Computed values

a-SiCN:H with 39 at.% H (modeled as Si₃₆N₂₂C₂₈H₅₄), reaction Si-C + HCl → Si-Cl + H-C of one molecule with one Si-C bond, for one 1.92 Å Si–C bond selected for low transition-state energy, attacked Si coordinated by 2 N and 2 C, leaving C by 1 H and 3 Si, at 93°, 102° and 146° to the breaking bond by r2SCAN+rVV10 (remark: not checked against measurements; the glass is a bond-switching model) -> energy of the molecule beside the bond before it reacts (relative to the free gas and the empty glass) -0.36 eV